DFT results

* SeO2 (P42/mbc): DFT-r2SCAN magnetic moment 0.00 μB per atom